According to ωB97M-V//PBE0-D3(BJ), the gas-phase reaction Ca(dmp)2 → Ca(dmp) + dmp (dmp: 3-dimethylaminopropyl) (remark: not checked against measurements) has a BDE_298 of 289.2 kJ/mol, a Gibbs free energy of reaction at 298 K and 1 bar of 228 kJ/mol, a Gibbs free energy of reaction at 500 K and 1 bar of 184 kJ/mol and a Gibbs free energy of reaction at 700 K and 1 bar of 140 kJ/mol. According to r²SCAN + T-matrix and Boltzmann transport, B replacing Ga in alpha-gallium(III) oxide [R-3c] (charge q = 0, with off-site relaxation of B, n_def = 1×10²⁰ cm⁻³) (remark: this method missed its lab check; the change in the bonds probably reaches beyond the atoms calculated) has a mean inverse phonon lifetime at 1.5 THz from the defect mass difference alone of 0.16 ns⁻¹, a mean inverse phonon lifetime at 2 THz from the defect mass difference alone of 0.49 ns⁻¹, a mean inverse phonon lifetime at 3 THz from the defect mass difference alone of 2.5 ns⁻¹, a mean inverse phonon lifetime at 4 THz from the defect mass difference alone of 11 ns⁻¹, a mean inverse phonon lifetime at 6 THz from the defect mass difference alone of 50 ns⁻¹ and a mean inverse phonon lifetime at 8 THz from the defect mass difference alone of 61 ns⁻¹. At the optB88-vdW//rev-vdW-DF2 level, the reaction IrF6* → IrF5* + F* on Ir(111) precovered with 7.8 Si per nm² (1.03 nm² cell) (remark: the same calculation in rev-vdW-DF2 missed its lab check on clean surfaces' barriers; the surface itself rearranges; an adsorbed state may be short-lived; it may split as it lands; further bonds break past the saddle; the top lies below the separated reactants or products) shows a forward barrier Ea,fwd, referenced to the adsorbed reactant of -0.01 eV. At the scalar-relativistic r²SCAN level, a free pair of neutral selenium and rhenium atoms (minimum-energy electronic state among those found) shows a highest occupied orbital eigenvalue εH at 1.4 Å of -4.60 eV, a highest occupied orbital eigenvalue εH at 1.5 Å of -4.28 eV, a highest occupied orbital eigenvalue εH at 1.6 Å of -4.13 eV, a highest occupied orbital eigenvalue εH at 1.8 Å of -4.42 eV, a highest occupied orbital eigenvalue εH at 2 Å of -4.73 eV and a highest occupied orbital eigenvalue εH at 2.2 Å of -5.01 eV. At the scalar-relativistic r²SCAN level, a free pair of neutral neon and rubidium atoms (lowest-lying state found, taken as positive with the positive pole at Rb) shows a dipole moment at a separation of 1.1 Å of 0.33 D, a dipole moment at a separation of 1.2 Å of 0.09 D, a dipole moment at a separation of 1.3 Å of 0.00 D, a dipole moment at a separation of 1.4 Å of -0.05 D, a dipole moment at a separation of 1.5 Å of -0.14 D and a dipole moment at a separation of 1.6 Å of -0.28 D. According to transition-state theory on optB88-vdW//r²SCAN+rVV10, the reaction MoOF4 → MoOF3* + F* at a full inhibitor layer of acetylacetone (enol) (bound by Hacac → C5H7O2* + ½ H2; 3.4 per nm²) on pristine (100) surface of TiN (1.78 nm² supercell, gas pressure 10 Pa) (remark: not checked against measurements; each molecule is taken to wait as the bound ion; its electronic state is in doubt; the adsorbed precursor is ionized, so this holds only at about one per cell; with estimated vibrations) has an Arrhenius activation energy at 400 °C, relative to the adsorbed state of 1.67 eV, a decadic logarithm of the rate coefficient in s⁻¹ for reaction out of the adsorbed state at 400 °C of -1.7 and a log10 of the site-normalised forward rate (s⁻¹) at 400 °C, reverse step neglected of -2.3. According to r²SCAN + spin-orbit coupling + Boltzmann transport with a constant relaxation time, Ba2BiSb2 (barium bismuth antimonide) [Immm] (r2SCAN-optimized geometry with lattice parameters a < b < c) (remark: the same calculation in r2SCAN missed its lab check on Hall coefficients for a constant mean free path; without dispersion, so weakly bound layers or chains may lie too far apart; a component's sign depends on the scattering that is assumed; so anisotropic that a polycrystal's value can lie far from the mean) has an initial slope dρ_H/dB of the ordinary Hall resistivity for B ∥ a at 295 K (negative if electron-like) of -8.00 ×10⁻¹⁰ m³/C, a low-field Hall coefficient R0 for H ∥ b at T = 295 K of -13.8 ×10⁻¹⁰ m³/C, a low-field ordinary Hall coeff. (295 K, B ∥ c, n-type negative) of 7.46 ×10⁻¹⁰ m³/C and an orientationally averaged weak-field ordinary Hall coefficient at 295 K of -4.78 ×10⁻¹⁰ m³/C. According to transition-state theory on rev-vdW-DF2//r²SCAN+rVV10, the reaction BuSH → C4H9S* + H* (BuSH = butanethiol) on bare molybdenum(110) (1.12 nm² supercell, gas pressure 10 Pa) (remark: this method missed its lab check on sticking probabilities; with estimated vibrations) has a log10 of the site-normalised net rate (s⁻¹) at 150 °C, parallel reactions not considered of 4.4, a log10 of the site-normalised net rate (s⁻¹) at 250 °C, parallel reactions not considered of 4.4, a log10 of the site-normalised net rate (s⁻¹) at 350 °C, parallel reactions not considered of 4.3 and a log10 of the site-normalised net rate (s⁻¹) at 450 °C, parallel reactions not considered of 4.3. According to harmonic transition-state theory on rev-vdW-DF2, the dissociation of adsorbed RuH(PF3)4 into adsorbed Ru(PF3)4 and adsorbed H on the Ru/Si-terminated (110) surface of CsCl-type RuSi (remark: this method missed its lab check on barriers; only an estimate, as no saddle converged) has a log10(kf/s⁻¹) at 200 °C of 7.9, a log10(kf/s⁻¹) at 300 °C of 8.8, a log10(kf/s⁻¹) at 400 °C of 9.4 and a log10(k_rev/s⁻¹) at 300 °C, per site at unit coverages of 3.1. According to RPBE + defect scattering theory, a Sc antisite on the Si site in scandium monosilicide [Cmcm] (remark: not checked against measurements) has an orientationally averaged specific residual resistivity (dilute limit) of 79.5 μΩ cm per at.%. At the r²SCAN + T-matrix and Boltzmann transport level, La replacing B in zinc-blende boron phosphide [F-43m] (charge q = 0, with off-site relaxation of La, n_def = 1×10²⁰ cm⁻³) (remark: this method missed its lab check; rough, as an atom is too loosely held to be harmonic) shows a phonon thermal conductivity at 300 K with mean free paths limited to 20 nm by boundary scattering of 24.0 W m-1 K-1, a phonon thermal conductivity at 300 K with mean free paths limited to 100 nm by boundary scattering of 47.6 W m-1 K-1 and a phonon thermal conductivity at 300 K with mean free paths limited to 1000 nm by boundary scattering of 69.8 W m-1 K-1. According to r²SCAN-D4//ωB97X-D3(BJ), the insertion channel of the gas-phase SiH2 + RhCl3 reaction leading to Rh(SiH2Cl)Cl2 (remark: the same calculation in ωB97M-V missed its lab check on transition metals' reaction enthalpies; a ground state's spin is unsure) has a H(products) − H(reactants) at 298 K of -423.9 kJ/mol. At the HISS level, H_i near the SiO2/Si0.5Ge0.5(001) interface, Si0.5Ge0.5 strained to Si (d = 1.8 Å from interface 1 into a-SiO2, bonding: 1 Si (q = +1), 1 Si (q = -1)) (remark: one site in one model; one charge is only metastable; the same calculation in HSE06 missed its lab check) shows an energy of the +1/0 transition level relative to the valence-band edge of Si0.5Ge0.5 of -0.17 eV. At the harmonic transition-state theory on r²SCAN+rVV10//rev-vdW-DF2 level, the reaction AlH(Me-amd)* → Al(Me-amd)* + H* on Rh(111) (Me-amd: N,N'-dimethylacetamidinate) (remark: the same calculation in rev-vdW-DF2 missed its lab check on barriers; the slab's lower magnetic state isn't used) shows a log10(kf/s⁻¹) at 200 °C of 12.9, a log10(kf/s⁻¹) at 300 °C of 13.0, a log10(kf/s⁻¹) at 400 °C of 13.0 and a log10(k_rev/s⁻¹) at 300 °C, per site at unit coverages of 13.1. According to DFT (r2SCAN), an O atom (bonded to 3 In and 1 Zn; to 2 In and 1 Zn without the defect; 3.36 Å from the defect) at interstitial H (charge -1; as H on metal; nearest metals Ga at 1.5 Å, In at 2.3 Å, Zn at 2.5 Å, Zn at 2.5 Å and Zn at 3.1 Å) in amorphous In-Ga-Zn oxide (In:Ga:Zn = 1:1:4) (remark: not checked against measurements; a learned potential made the glass; usually not the lowest form at this charge; includes a lasting rearrangement of the glass; without the cell's charged background, about 0.2 eV higher per unit of positive charge; with the core hole its sign may differ) has an initial-state contribution to the O 1s binding energy shift from the average over O atoms in the defect-free film of -0.29 eV and an initial-state O 1s core-level shift (CLS) from the same atom's binding energy in the pristine structure of 0.19 eV. At the ωB97X-D3(BJ) level, the gas-phase reaction Si(CH3)3(N(CH3)2) + Si(OCH3)(OSiH3)3 → Si(CH3)3(OCH3) + Si(OSiH3)3(N(CH3)2) (second reactant: a molecular model of a methoxy group; surface modeled: silica) shows a new Si–O bond length in the first product of 1.66 angstrom, a Mayer bond index for the Si-O bond formed in the first product of 1.12, a Hirshfeld charge q(Si) in the first product of 0.43 e, a Si-N distance (new bond, second product) of 1.69 angstrom, a BO_Mayer(Si–N) of the new bond in product 2 of 1.21 and a net charge on the second product's reaction-site silicon from Hirshfeld population analysis of 0.57 e. At the PBE0-D3(BJ)//ωB97X-D3(BJ) level, gas-phase RuI(CO)⁺ production via e⁻ + RuI(CO)2 → RuI(CO)⁺ + CO + 2e⁻ (remark: not checked against measurements) shows a thermochemical onset at 0 K of 10.36 eV. According to ωB97X-D3(BJ), gaseous RuO2⁻ (doublet, anion of: ruthenium dioxide) has a Hirshfeld charge of the ruthenium atom of 0.06 e, a Hirshfeld (stockholder) charge of each O atom of -0.53 e, a Hirshfeld Nα − Nβ for the Ru atom of 0.92 and a spin population (Hirshfeld) of each oxygen atom of 0.04. At the PBEsol ΔSCF on r²SCAN geometries level, an oxygen divacancy in HZO [Pc] (polar orthorhombic phase, Hf and Zr in alternate (001) planes, charge 0, on the O site with 2 Hf at 2.12 to 2.24 Å and 2 Zr at 2.15 to 2.26 Å, atom: Hf with 5 O at 2.07 to 2.18 Å, 2.1 Å from the defect) (remark: such values missed their lab check, which had only other elements; the frozen core may make Hf's shifts 10 to 20% too large) shows a Hf 4f XPS chemical shift relative to the defect-free host of -0.77 eV. At the DFT (r2SCAN) level, a Ga atom (bonded to 4 O; 2.89 Å from the defect) at an O vacancy holding one H (charge +1; as H on metal; the missing O was bonded to 1 In and 2 Ga; nearest metals Ga at 1.8 Å, In at 2.2 Å, Ga at 2.9 Å, Ga at 3.4 Å and Ga at 3.6 Å) in amorphous In-Ga-Zn-O (In:Ga:Zn = 2:3:1) (remark: such values missed their lab check; a learned potential made the glass; includes a lasting rearrangement of the glass) shows a ⁷¹Ga quadrupole coupling constant (C_Q) of -14.0 MHz and an EFG asymmetry parameter η of 0.83. At the scalar-relativistic CCSD(T) level, a free pair of neutral sulfur and yttrium atoms (lowest-energy state found, with respect to the isolated atoms) (remark: not checked against measurements) shows an interaction energy at a separation of 1.1 Å of 79.15 eV, an interaction energy at a separation of 1.3 Å of 33.84 eV, an interaction energy at a separation of 1.4 Å of 21.58 eV, an interaction energy at a separation of 1.5 Å of 13.06 eV, an interaction energy at a separation of 1.6 Å of 6.831 eV and an interaction energy at a separation of 1.8 Å of -0.604 eV. At the transition-state theory on r²SCAN+rVV10 level, the etch step *HfCl3 + HF(g) → *HfCl3-F + H (on 1 O) (HF splitting its H-F bond) on chlorinated monoclinic HfO2(-111), with 2.3 terminal Cl and 6.9 bridging Cl per nm² (1.31 nm² supercell) (remark: not checked against measurements; includes the strain of a crowded layer) shows a log10 of the rate in s⁻¹ at which a free site reacts over the barrier with the gas at 1 Torr, 25 °C of -8.5, a log10 of the rate in s⁻¹ at which a free site reacts over the barrier with the gas at 1 Torr, 250 °C of -3.9, a log10 of the rate in s⁻¹ at which a free site reacts over the barrier with the gas at 1 Torr, 600 °C of -1.4, a log10 of the surface reaction rate constant in s⁻¹ at 25 °C, from the adsorbed state of -4.6, a log10 of the surface reaction rate constant in s⁻¹ at 250 °C, from the adsorbed state of 2.4 and a log10 of the surface reaction rate constant in s⁻¹ at 600 °C, from the adsorbed state of 6.0. At the ωB97M-V//r²SCAN+rVV10 level, SiH4 adsorbed on amorphous SiO2 with 2.1 OSiMe3 and 2.1 OH per nm² (coverage 0.69 per nm², intact) (remark: not checked against measurements; distant slab atoms move, so it may depend on the cell's size; one small patch, and a learned potential made the glass; the surface is metastable, as it has a lower form) shows a binding energy to the surface (negative if bound) of -0.39 eV. According to PBEsol on HSE06 geometries, a Ti vacancy in anatase titania [I41/amd] (spin-1 center in the 0 charge state, symmetry close to C1) (remark: the state is in doubt) has a total oxygen spin population of 1.98 electrons and a total titanium spin population of 0.02 electrons. At the LAK on r²SCAN geometries level, an In atom (neighbours O at 2.08, 2.10, 2.11 and 2.17 Å; H at 1.95 Å; nearest metal Zn at 2.98 Å; 1.95 Å from the defect) at an O vacancy holding two H (charge +1; as two H on metals; the missing O was bonded to 2 In and 2 Zn; nearest metals Zn at 1.9 Å, In at 2.1 Å, In at 2.3 Å, Zn at 3.0 Å and Zn at 3.4 Å) in amorphous In-Zn-O with In:Zn = 1:2 (remark: a learned potential made the glass; the isotropic part lacks core polarization; this form is never the stable one in HSE06) shows a ¹¹⁵In hyperfine tensor average (Axx + Ayy + Azz)/3 of -39.5 MHz, a principal value of A(¹¹⁵In) with the smallest magnitude of -35.0 MHz, a middle eigenvalue of the In-115 hyperfine matrix (ordered by magnitude) of -41.5 MHz and a ¹¹⁵In hyperfine interaction along the principal axis of strongest coupling of -41.9 MHz. At the r²SCAN+rVV10 level, the etch step (*Ge)SiCl3 → *GeCl + SiCl2(g) (SiCl2 leaving; once the site has reacted with 2 Cl2) on Si0.5Ge0.5(100)-(2×1):Cl (one Cl per dimer atom) (at the Si that starts bonded to Cl at 2.07, Cl at 2.07, Cl at 2.08, Cl at 2.69 and Ge at 2.55 Å, whose 2.07 Å bond breaks, whose 2.55 Å bond breaks, 1.22 nm² cell) (remark: this method missed its lab check on barriers; includes the strain of a crowded layer; one random arrangement of the alloy; other bonds change too) shows a max(E_later − E_earlier) over all pairs of states on the reaction pathway, desorption included of 1.26 eV. At the rev-vdW-DF2//r²SCAN+rVV10 level, H2S adsorbed on Ge(111), with one Cl on each top Ge atom (coverage 0.80 per nm², intact) (remark: not checked against measurements) shows a binding energy to the surface (negative if bound) of -0.14 eV. According to r²SCAN on HSE06 geometries, interstitial H next to interstitial H in Si2N2O [Cmc21] (charge +1, spin 1/2, about C1 symmetry, nucleus: O with 2 Si at 1.62 to 1.63 Å, 2.22 Å from the atom with the most spin) (remark: this charge is never the stable one; in a test radical the isotropic part was over 25% off the all-electron value) has a ¹⁷O isotropic hyperfine coupling constant of -33.1 MHz and an anisotropic part b of the ¹⁷O hyperfine interaction (A∥ = a_iso + 2b) of -8.32 MHz. At the r²SCAN ΔSCF on r²SCAN+rVV10 geometries level, an O atom (bonded to C and Hf) of intact adsorbed Hf(OMe)4 on clean (0001) surface of ruthenium (adsorbed at a surface density of 0.99 × 10¹⁴ per cm²) (remark: not checked against measurements) shows an initial-state part of the O 1s shift (relative to O bonded to C and Hf in gaseous Hf(OMe)4, after adding the adsorbate-free surface's work function) of 1.32 eV. At the r²SCAN ΔSCF on HSE06 geometries level, an As atom (bonded to 1 H at 1.51 Å, 1 Al at 2.44 Å, 1 Ga at 2.53 Å and 1 In at 2.65 Å; bonded to the added H; 1.4 Å into the In0.5Ga0.5As from the interface) at a regular As-As bond with added H (charge +1; 1.4 Å into the In0.5Ga0.5As from the interface) in a stack of Al2O3 on As-terminated In0.5Ga0.5As(001) (remark: atoms' shifts narrowly missed their lab check; one small model of the interface; the alloy is an ordered stand-in) shows an As 3d core-level shift relative to the same atom in the defect-free structure of 0.53 eV. According to hybrid DFT (HSE06), an interstitial O atom in GaAl7N8 (gallium aluminum nitride) [Cm] (alloy with ordered site occupancies) (remark: a lower state may be missing; the host's gap may be too narrow; this method missed its lab check) has a (0/+) CTL above the VBM of 1.05 eV, a (0/+) CTL below the CBM of 4.18 eV, a (2-/0) CTL above the VBM of 3.20 eV and a (2-/0) CTL below the CBM of 2.03 eV. At the r²SCAN-D4/SMD//B3LYP-D4 level, the aqueous cleavage of the Si-F bond of Si(SiH3)3-F (a cluster model of silicon after a halogen's etch) by water (helped by F⁻) (1 M etchant, 3 more waters treated explicitly, associative channel) (remark: this method missed its lab check) shows a reactant-complex free energy at 25 °C, referenced to the free reactants of 25.5 kJ/mol, a first transition-state Gibbs energy referenced to infinitely separated reactants (silicon–oxygen bond formation and 2 hydrogen transfers, 25 °C) of 43.5 kJ/mol, a Gibbs free energy of the intermediate (adduct) relative to the separated reactants at 25 °C of 41.8 kJ/mol, a relative free energy of TS2 at 25 °C (Si-F cleavage, separated reactants taken as zero) of 50.8 kJ/mol and a ΔG of the product complex vs. separated reactants (25 °C) of 13.0 kJ/mol.